trigonal SrMg2P2O8 [P-3] by rMS-RPBEl (remark: doubtful: it includes the strain energy of another functional's geometry) -> formation enthalpy -2.63 eV per atom
Mg3V2O8 [Cmce] by hybrid DFT (HSE06) -> formation enthalpy -2.69 eV per atom
rhombohedral Li2OsCl6 [R-3], atomically thin sheet, 1-layer slab by DFT-LDA (remark: doubtful: it includes the strain energy of another functional's geometry) -> formation enthalpy -1.20 eV per atom
tetragonal MgHfBi [P4/nmm] by optB88-vdW (remark: doubtful: it includes the strain energy of another functional's geometry) -> formation enthalpy -0.22 eV per atom
monoclinic Pb4SnS5 [C2/m] by DFT-LDA (remark: doubtful: it includes the strain energy of another functional's geometry) -> formation enthalpy -0.58 eV per atom
orthorhombic RhNi3 [Pmmn] by PET-OMat-S (machine-learned potential) -> formation enthalpy 0.03 eV per atom
trigonal RhCo3Pt2 [P-3m1] by SOGGA (remark: doubtful: it includes the strain energy of another functional's geometry) -> formation enthalpy 0.04 eV per atom
hexagonal MgYPd [P-62m] by hybrid DFT (HSE06) (remark: doubtful: it includes the strain energy of another functional's geometry) -> formation enthalpy -0.79 eV per atom